Computed values

ruthenium aluminide [R$\bar{3}$m, rhombohedral], Ga$_\text{Al}$ center, -1.5% biaxial strain in the (111) plane, 1/16 doping
functional: PBE
remark: doubtful: it includes the strain energy of another functional's geometry
energy of substitution: 0.74 eV

Al$_{4}$P$_{3}$Sb [R3m, rhombohedral], Ge$_\text{Al}$ center (site 4 of 4), 1 of 16 replaced
functional: MACE-MPA-0 (machine-learned potential)
energy of substitution: 1.72 eV

Na3OCl [Pm-3m], Se substituting for Cl, 1 in 8
functional: PBE
remark: doubtful: it includes the strain energy of another functional's geometry
energy of substitution: 2.41 eV

Pt$_{6}$GaBi [P4/mmm, tetragonal], Ge$_\text{Ga}$ center, 1 of 4 replaced
functional: PBE
energy of substitution: 0.75 eV

ZrAg$_{5}$Sn$_{2}$ [Pmm2, orthorhombic], Bi$_\text{Sn}$ center (site 1 of 2), 1 of 8 replaced
functional: LDA
remark: doubtful: it includes the strain energy of another functional's geometry
energy of substitution: 0.77 eV

wurtzite ZnS [P63mc], As substituting for S, 1 in 18
functional: PBE
energy of substitution: 2.58 eV

In2Ga2As3Sb [R3m], Fe substituting for Ga (site 2 of 2), 1 in 8
functional: r2SCAN
remark: doubtful: it includes the strain energy of another functional's geometry
energy of substitution: 1.61 eV

B2NAs [P-4m2], S substituting for As, 1 in 8
functional: PET-OMat-S (machine-learned potential)
energy of substitution: -0.59 eV

Ba$_{2}$ZrSnO$_{6}$ [P4/mmm, tetragonal], Sr$_\text{Ba}$ center, 1 of 6 replaced
functional: PBEsol
energy of substitution: 0.25 eV

magnesium sulfide [P6$_{3}$mc, hexagonal], In$_\text{Mg}$ center (site 1 of 2), 1 of 16 replaced
functional: LDA
remark: doubtful: it includes the strain energy of another functional's geometry
energy of substitution: 2.97 eV

ZrTiAs$_{2}$ [P$\bar{6}$m2, hexagonal], Sn$_\text{As}$ center (next to 6 Zr), 1 of 16 replaced
functional: PBEsol
energy of substitution: 1.76 eV

Sn$_{2}$CSi [P$\bar{4}$m2, tetragonal], Ga$_\text{Sn}$ center, 1 of 16 replaced
functional: LAK
remark: doubtful: it includes the strain energy of another functional's geometry
energy of substitution: -0.16 eV

BaZrAg2Sb4 [P4mm], Hf substituting for Zr, 1 in 4
functional: PET-MAD-S 1.6 (machine-learned potential)
energy of substitution: 0.64 eV

Mg3ZnO4 [Pm-3m], Ag substituting for Zn, 1 in 4
functional: PBE
remark: doubtful: it includes the strain energy of another functional's geometry
energy of substitution: 3.40 eV

Pb$_{2}$SnS$_{3}$ [P$\bar{3}$m1, trigonal], Au$_\text{Pb}$ center, 1 of 8 replaced
functional: PET-OMat-S (machine-learned potential)
energy of substitution: 1.65 eV

rock-salt zirconium carbide, Ta$_\text{Zr}$ center, 1 of 16 replaced
functional: LDA
remark: doubtful: it includes the strain energy of another functional's geometry
energy of substitution: 0.21 eV

WTiSi2 [P-6m2], Mo substituting for W, 1 in 9
functional: r2SCAN
remark: doubtful: it includes the strain energy of another functional's geometry
energy of substitution: -0.41 eV

Al$_{2}$Cu [P$\bar{3}$m1, trigonal], Sn$_\text{Al}$ center, 1 of 18 replaced
functional: PBE
remark: doubtful: it includes the strain energy of another functional's geometry
energy of substitution: 0.88 eV

Hf$_{3}$Ge$_{3}$N$_{8}$ [R3, rhombohedral], S$_\text{N}$ center (next to 3 Ge), 1 of 16 replaced
functional: PET-OMat-S (machine-learned potential)
energy of substitution: -0.36 eV

orthorhombic barium bromide [Pnma, orthorhombic], Se$_\text{Br}$ center (3-fold site), 1 of 16 replaced
functional: SevenNet-0+D3(BJ) (machine-learned potential)
energy of substitution: 2.26 eV

BiSbSe2Br2 [P21/m], As substituting for Se (next to 3 Sb), 1 in 8
functional: vdW-DF
energy of substitution: 1.39 eV

Be$_{3}$CuO$_{4}$ [Amm2, orthorhombic], F$_\text{O}$ center (next to 4 Be), 1 of 16 replaced
functional: SevenNet-0 (machine-learned potential)
energy of substitution: -1.39 eV

Ta3AlC2 [P63/mmc], Si substituting for Al, 1 in 8
functional: PBE
remark: doubtful: it includes the strain energy of another functional's geometry
energy of substitution: 0.40 eV

Pd$_{2}$Al$_{3}$ [C2/m, monoclinic], Au$_\text{Pd}$ center, -1.5% biaxial strain in the (11$\bar{2}$0) plane, 1/12 doping
functional: PBE
remark: doubtful: it includes the strain energy of another functional's geometry
energy of substitution: 0.91 eV

molybdenum monoboride [C2/c, monoclinic], W$_\text{Mo}$ center, 1 of 14 replaced
functional: SevenNet-l3i5 (machine-learned potential)
energy of substitution: 0.18 eV

GeSb$_{2}$Se$_{4}$ [R3m, rhombohedral], As$_\text{Se}$ center (next to 3 Ge), 1 of 16 replaced
functional: rev-vdW-DF2
energy of substitution: 0.98 eV

CdTe [P3m1], Al substituting for Cd, 1 in 18
functional: PET-OMat-S (machine-learned potential)
energy of substitution: 0.34 eV

GeSi7 [R3m], Co substituting for Si (site 7 of 7), 1 in 28
functional: MACE-MPA-0 (machine-learned potential)
energy of substitution: 1.18 eV

Mo3ReS8 [Pmm2], I substituting for S (site 1 of 4), 1 in 16
functional: PET-OMAD-S (machine-learned potential)
remark: doubtful: it includes the strain energy of another functional's geometry
energy of substitution: 1.61 eV

NaAlSi [P4/nmm, tetragonal], Sn$_\text{Al}$ center, 1 of 8 replaced
functional: PBE
remark: doubtful: it includes the strain energy of another functional's geometry
energy of substitution: 0.93 eV

GaAlSb2 [Cm], Cd substituting for Al, under -1.5% of biaxial strain in the (11-20) plane, 1 in 8
functional: PBE
energy of substitution: 0.66 eV

In$_{2}$PSb [R3m, rhombohedral], Si$_\text{In}$ center (next to 3 P and 1 Sb), 1 of 14 replaced
functional: PBE
energy of substitution: 1.31 eV